DFT results

LAK on r2SCAN geometries run on amorphous InGaO_x (In/Ga = 2/1), Ga atom (bonded to 4 O; 3.95 Å from the defect) at interstitial H (charge -1; as a hydroxyl; nearest metals Ga at 2.4 Å, In at 2.7 Å, In at 2.8 Å, In at 2.8 Å and In at 3.2 Å) (remark: such values missed their lab check; a learned potential made the glass; it may ionize in a larger cell; metals trap two of the electrons, and in HSE06 such forms are almost never as stable as charge +1) finished: quadrupole coupling C_Q of ⁷¹Ga = 14.2 MHz
r2SCAN run on a-InGaZnO4 at a low density of 5.53 g/cm³, Ga atom (bonded to 5 O; 3.84 Å from the defect) at interstitial H (charge -1; as a hydroxyl; nearest metals Zn at 2.4 Å, Zn at 2.4 Å, Ga at 2.5 Å, In at 2.9 Å and Ga at 2.9 Å) (remark: such values missed their lab check; a learned potential made the glass; metals trap two of the electrons, and in HSE06 such forms are almost never as stable as charge +1; includes a lasting rearrangement of the glass) finished: quadrupole coupling C_Q of ⁷¹Ga = 12.9 MHz, field-gradient asymmetry η = 0.76
r2SCAN run on amorphous GaZnO_x (Ga/Zn = 1/2), Ga atom (bonded to 4 O; 3.53 Å from the defect) at an O vacancy holding one H (charge +1; as H on metal; the missing O was bonded to 2 Ga and 1 Zn; nearest metals Ga at 1.7 Å, Zn at 2.9 Å, Ga at 3.0 Å, Zn at 3.4 Å and Zn at 3.4 Å) (remark: such values missed their lab check; a learned potential made the glass) finished: quadrupole coupling C_Q of ⁷¹Ga = 27.4 MHz, field-gradient asymmetry η = 0.06
HSE06 on r2SCAN geometries run on amorphous mixed oxide of indium, gallium and zinc in the atomic proportions 1:2:1, Ga atom (bonded to 5 O; 3.17 Å from the defect) at interstitial H (charge +1; as a hydroxyl; nearest metals Ga at 2.4 Å, Ga at 2.4 Å, Ga at 2.7 Å, Ga at 2.8 Å and Ga at 3.2 Å) (remark: such values missed their lab check; a learned potential made the glass; includes a lasting rearrangement of the glass) finished: quadrupole coupling C_Q of ⁷¹Ga = -15.2 MHz
r2SCAN run on amorphous mixed oxide of indium, gallium and zinc in the atomic proportions 4:2:3, Ga atom (bonded to 4 O; 3.98 Å from the defect) at an O vacancy holding one H (charge -1; as H on metal; the missing O was bonded to 1 In, 1 Ga and 2 Zn; nearest metals Zn at 1.6 Å, In at 2.0 Å, In at 2.2 Å, Zn at 2.3 Å and Ga at 3.0 Å) (remark: such values missed their lab check; a learned potential made the glass; it may ionize in a larger cell; metals trap two of the electrons, and in HSE06 such forms are almost never as stable as charge +1) finished: quadrupole coupling C_Q of ⁷¹Ga = -14.0 MHz, field-gradient asymmetry η = 0.89
HSE06 on r2SCAN geometries run on amorphous mixed oxide of indium, gallium and zinc in the atomic proportions 1:3:2, Ga atom (bonded to 4 O and 1 H; to 4 O without the defect; 1.83 Å from the defect) at an O vacancy holding one H (charge +1; as H on metal; the missing O was bonded to 1 In, 1 Ga and 2 Zn; nearest metals Ga at 1.8 Å, Zn at 1.9 Å, In at 2.4 Å, Zn at 2.6 Å and Ga at 3.6 Å) (remark: such values missed their lab check; a learned potential made the glass) finished: quadrupole coupling C_Q of ⁷¹Ga = 15.3 MHz
HSE06 on r2SCAN geometries run on amorphous mixed oxide of indium, gallium and zinc in the atomic proportions 1:4:1, Ga atom (bonded to 4 O; 1.72 Å from the defect) at an O vacancy (charge +2; the missing O was bonded to 1 In and 2 Ga; nearest metals Ga at 1.7 Å, Ga at 2.1 Å, In at 2.8 Å, Zn at 3.0 Å and Ga at 3.4 Å) (remark: such values missed their lab check; a learned potential made the glass) finished: quadrupole coupling C_Q of ⁷¹Ga = -16.2 MHz
LAK on r2SCAN geometries run on amorphous In-Ga oxide (In:Ga = 1:5), Ga atom (bonded to 4 O at 1.78 to 1.89 Å), defect-free, quenched sample 2 (remark: such values missed their lab check; a learned potential made the glass) finished: quadrupole coupling C_Q of ⁷¹Ga = 12.9 MHz
LAK on r2SCAN geometries run on amorphous mixed oxide of indium, gallium and zinc in the atomic proportions 2:1:1, Ga atom (bonded to 4 O; 3.52 Å from the defect) at an O vacancy (charge +2; the missing O was bonded to 2 In and 2 Zn; nearest metals Zn at 2.2 Å, Zn at 2.4 Å, In at 2.5 Å, In at 2.7 Å and Ga at 2.9 Å) (remark: such values missed their lab check; a learned potential made the glass; includes a lasting rearrangement of the glass) finished: quadrupole coupling C_Q of ⁷¹Ga = 22.0 MHz
LAK on r2SCAN geometries run on amorphous mixed oxide of indium, gallium and zinc in the atomic proportions 2:1:2, Ga atom (bonded to 5 O; to 4 O without the defect; 2.46 Å from the defect) at interstitial H (charge +1; as a hydroxyl; nearest metals Ga at 2.3 Å, Zn at 2.4 Å, Ga at 2.5 Å, Ga at 2.9 Å and In at 3.3 Å) (remark: such values missed their lab check; a learned potential made the glass; includes a lasting rearrangement of the glass) finished: quadrupole coupling C_Q of ⁷¹Ga = 8.4 MHz
r2SCAN run on amorphous InGaO_x (In/Ga = 3/1), Ga atom (bonded to 4 O at 1.79 to 1.91 Å), defect-free, quenched sample 2 (remark: such values missed their lab check; a learned potential made the glass) finished: quadrupole coupling C_Q of ⁷¹Ga = 15.5 MHz, field-gradient asymmetry η = 0.28
LAK on r2SCAN geometries run on amorphous Ga2O3, Ga atom (neighbours O at 1.86, 1.89, 1.93, 1.96 and 2.00 Å; nearest metal Ga at 2.86 Å; 3.91 Å from the defect) at interstitial H (charge +1; as a hydroxyl; nearest metals Ga at 2.2 Å, Ga at 2.3 Å, Ga at 2.6 Å, Ga at 2.9 Å and Ga at 2.9 Å) (remark: such values missed their lab check; a learned potential made the glass; includes a lasting rearrangement of the glass) finished: quadrupole coupling C_Q of ⁷¹Ga = -20.8 MHz, field-gradient asymmetry η = 0.76
r2SCAN run on amorphous In-Ga oxide (In:Ga = 1:1), Ga atom (bonded to 4 O at 1.82 to 1.90 Å) (the higher in coupling of 2 such), defect-free, quenched sample 4 (remark: such values missed their lab check; a learned potential made the glass) finished: quadrupole coupling C_Q of ⁷¹Ga = 24.7 MHz, field-gradient asymmetry η = 0.34
LAK on r2SCAN geometries run on amorphous In-Ga-Zn oxide (In:Ga:Zn = 3:1:2), Ga atom (bonded to 4 O; 3.09 Å from the defect) at interstitial H (charge -1; as a hydroxyl; nearest metals In at 2.6 Å, In at 2.6 Å, Ga at 2.7 Å, Zn at 2.8 Å and In at 3.1 Å) (remark: such values missed their lab check; a learned potential made the glass; it may ionize in a larger cell; metals trap two of the electrons, and in HSE06 such forms are almost never as stable as charge +1) finished: quadrupole coupling C_Q of ⁷¹Ga = -17.1 MHz
r2SCAN run on amorphous mixed oxide of indium, gallium and zinc in the atomic proportions 2:2:1, Ga atom (bonded to 5 O at 1.84 to 2.05 Å), defect-free, quenched sample 1 (remark: such values missed their lab check; a learned potential made the glass) finished: quadrupole coupling C_Q of ⁷¹Ga = -28.5 MHz, field-gradient asymmetry η = 0.32
LAK on r2SCAN geometries run on amorphous GaZnO_x (Ga/Zn = 2/1), Ga atom (bonded to 4 O; 3.78 Å from the defect) (the lower in coupling of 2 such) at an O vacancy (charge 0; the missing O was bonded to 3 Ga; nearest metals Ga at 1.4 Å, Ga at 1.6 Å, Ga at 2.3 Å, Zn at 3.2 Å and Ga at 3.3 Å) (remark: such values missed their lab check; a learned potential made the glass) finished: quadrupole coupling C_Q of ⁷¹Ga = 19.1 MHz